Calculated properties

According to r²SCAN, Nb12Al3C8 (P63/mcm) has an E_f of -0.66 eV per atom.
At the GGA-PBEsol level, Hf3C2N (P-3m1) shows an E_f of -1.34 eV per atom.
At the vdW-DF3-opt2 level, Pb2Bi2Te5 (P-3m1) shows an E_f of -0.23 eV per atom. Experimentally, it has a formation enthalpy of -225 kJ/mol, or -0.259 eV/atom.
At the r²SCAN+rVV10 level, Co2NbTe2 (Pnma) shows an E_f of -0.25 eV per atom.
According to r²SCAN, half-Heusler ZrRuSb has an E_f of -0.66 eV per atom.
According to r²SCAN, Fe4AlGe (P3m1) has an E_f of -0.05 eV per atom.
At the HSE level, tetragonal CaSiO3 perovskite (I4/mcm) shows an E_f of -2.91 eV per atom. Measurements on CaSiO3 (α (cyclowollastonite), P-1) find a formation enthalpy of -1628.4 kJ/mol (298.15 K).
At the r²SCAN level, Tb3Pt4Ga4 (Immm) shows an E_f of -1.14 eV per atom.
According to r²SCANh, Ag12Al11AsSe12S12 (P1) has an E_f of -0.79 eV per atom.
At the r²SCAN level, BiSb3Se6 (P21/m) shows an E_f of -0.30 eV per atom.
At the r²SCAN level, Y2AlSe (Cmcm) shows an E_f of -1.30 eV per atom.
At the r²SCAN level, hexagonal TaSi2 shows an E_f of -0.45 eV per atom. In experiments on it, the formation enthalpy is -27.9 kcal/mol (298 K).